DFT results

Calculations on the point defect Pt_{Ga} in zinc-blende GaAs (ground-state structure at each charge state q) with r²SCAN (remark: the spin is unsure) yield an isotropic principal value of the elastic dipole (positive if it expands the crystal) (charge 0) of 0.1 eV.
With HSE06, we obtain for Sn on In's site in zinc-blende InP [F-43m] (in its lowest form at each charge) an isotropic principal value of the elastic dipole (positive if it expands the crystal) (charge +1, Fermi level at the valence band top) of 0.6 eV.
Calculations on the V_{F}–Na_{Ca} pair in CaF2 [No. 225] (ground-state structure at each charge state q) with DD-r2SCAN (remark: the supercell may bias an open shell's anisotropy; not checked against measurements) yield an isotropic principal value of the elastic dipole (positive if it expands the crystal) (charge -1, Fermi level at the valence band top) of 3.0 eV.
Calculations on the point defect Cu_{Cd} in sphalerite-type CdTe (ground-state structure at each charge state q) with DD-r2SCAN (remark: not checked against measurements) yield an isotropic principal value of the elastic dipole (positive if it expands the crystal) (charge -1, Fermi level at the valence band top) of -6.2 eV.
Calculations on the point defect Hf_{Ga} in cubic GaP (ground-state structure at each charge state q) with DD-r2SCAN (remark: not checked against measurements) yield an isotropic principal value of the elastic dipole (positive if it expands the crystal) (charge +1, Fermi level at the valence band top) of 7.3 eV.
With RPBE, we obtain for the point defect Ga_{Fe} in alpha-Fe (remark: this method missed its lab check) an isotropic principal value of the elastic dipole (positive if it expands the crystal) of 5.5 eV.